With r2SCAN, we obtain for YPt9Al2 in P4/mmm a number of electrons in occupied 4d states per Y atom of 2.2, a barycentre of the filled part of the Y 4d band referenced to the Fermi energy of -3.38 eV, a number of electrons in occupied 5d states per Pt atom of 9.0, a barycentre of the filled part of the Pt 5d band referenced to the Fermi energy of -3.42 eV, a number of electrons in occupied 3p states per Al atom of 2.1 and a barycentre of the filled part of the Al 3p band referenced to the Fermi energy of -5.02 eV. With r2SCAN, we obtain for Y5Cu4Zn in P4/mmm, No. 123 a number of electrons in occupied 4d states per Y atom of 2.3, a barycentre of the filled part of the Y 4d band referenced to the Fermi energy of -1.95 eV, a number of electrons in occupied 3d states per Cu atom of 9.7, a barycentre of the filled part of the Cu 3d band referenced to the Fermi energy of -3.15 eV, a number of electrons in occupied 3d states per Zn atom of 9.9 and a barycentre of the filled part of the Zn 3d band referenced to the Fermi energy of -7.31 eV.